DFT results

compound & space group & method & remark & E$_f$ [eV per atom] \\
\hline
MoSn3S8 & Pm & LDA & doubtful: it includes the strain energy of another functional's geometry & -0.52 \\
ordered GaTe$_{0.25}$Se$_{0.25}$S$_{0.5}$ & P3m1 & PET-OMAD-S+D3(BJ) (machine-learned potential) & - & -0.51 \\
Sr3CdF8 & Pm-3m & PBE & - & -3.48 \\
PtPdGeSi & Pm & PBE & - & -0.51 \\
Co$_3$Pd$_2$ & C2/m & MACE-MPA-0 (machine-learned potential) & - & 0.07 \\
Nb$_2$CAl MAX phase & P6$_3$/mmc & SevenNet-0 (machine-learned potential) & - & -0.56 \\
NiVNb2O8 & Cm & PBE+U & - & -2.58 \\
TlGaSe$_2$ & I4/mcm & r2SCAN & - & -0.68 \\
ScGaO$_3$ & Cm & PBE & - & -2.61 \\
Cd3ZnSe4 & P3m1 & PET-OMAD-S (machine-learned potential) & - & -0.57 \\
Mg$_5$ZnO$_6$ & P2/m & MS2 & doubtful: it includes the strain energy of another functional's geometry & -2.64 \\
ordered Mg$_{0.5}$CdHg$_{0.5}$CaO$_3$ & Cm & PBEsol & - & -1.81 \\
PdSe & Fm$\bar{3}$m & PBEsol & - & -0.23 \\
Ti$_2$VCN$_2$ & Imm2 & PBE & - & -1.42 \\
La2ScYO6 & P4/mmm & PBE & doubtful: it includes the strain energy of another functional's geometry & -3.13 \\
InAlN2 & Cm & PET-OMAD-S (machine-learned potential) & - & -0.70 \\
TiTaNb$_2$N$_4$ & P4/mmm & WC & doubtful: it includes the strain energy of another functional's geometry & -1.34 \\
ordered AuGa$_{1.75}$Al$_{0.25}$ & Amm2 & WC & - & -0.24 \\
InSc$_3$O$_6$ & R3 & LDA & doubtful: it includes the strain energy of another functional's geometry & -3.49 \\
Zn$_3$SSe$_2$ & Cmcm & MACE-MPA-0 (machine-learned potential) & - & -0.53 \\
Ti$_3$Ta$_3$C$_4$Si$_2$ & P3m1 & LDA & doubtful: it includes the strain energy of another functional's geometry & -0.79 \\
Ca3Au8 & Im-3m & MACE-MPA-0 (machine-learned potential) & - & -0.49 \\
In$_5$GaN$_6$ & Cm & PET-OMAD-S (machine-learned potential) & - & -0.09 \\
SnReSe$_4$ & P$\bar{6}$m2 & r²SCAN+rVV10 & doubtful: it includes the strain energy of another functional's geometry & -0.09 \\